First-principles data

rev-vdW-DF2 gives ligand dissociation (Al(N(CH$_3$)$_2$)3I* → Al(N(CH$_3$)$_2$)2I* + N(CH$_3$)$_2$*) on the Al termination of Al$_3$Ta(110) (remark: the barrier may be too low, as DFT didn't follow the whole path) a stretched Al-N bond length in the TS geometry (bond breaking) of 2.96 Å, a modulus of the imaginary harmonic frequency of the transition structure on a rigid slab of 14 cm-1, a Bader charge on the adsorbate in the transition state (net) of -1.66 e and a ZPE correction to E$_a$,fwd of -0.06 eV. rev-vdW-DF2 predicts that Al–N(CH$_3$)$_2$ bond cleavage in Al(N(CH$_3$)$_2$)2Br* giving Al(N(CH$_3$)$_2$)Br* + N(CH$_3$)$_2$* on the Al termination of Al$_3$Ti(110) has a stretched Al-N bond length in the TS geometry (bond breaking) of 2.85 Å, a modulus of the imaginary harmonic frequency of the transition structure on a rigid slab of 159 cm-1, a Bader charge on the adsorbate in the transition state (net) of -1.41 e and a ZPE correction to E$_a$,fwd of -0.04 eV. rev-vdW-DF2 predicts that the reaction AlH(N(CH3)3)* → AlH* + N(CH3)3* on Al/Co-terminated CoAl(110) (remark: further bonds break past the saddle) has a stretched Al-N bond length in the TS geometry (bond breaking) of 3.55 Å, a modulus of the imaginary harmonic frequency of the transition structure on a rigid slab of 51 cm-1, a Bader charge on the adsorbate in the transition state (net) of 0.56 e and a ZPE correction to E$_a$,fwd of -0.12 eV. rev-vdW-DF2 predicts that the reaction Al(N(CH3)2)3Br* → Al(N(CH3)2)2Br* + N(CH3)2* on Al-terminated γ-TiAl(110) has a stretched Al-N bond length in the TS geometry (bond breaking) of 2.90 Å, a modulus of the imaginary harmonic frequency of the transition structure on a rigid slab of 71 cm-1, a Bader charge on the adsorbate in the transition state (net) of -1.60 e and a ZPE correction to E$_a$,fwd of -0.07 eV.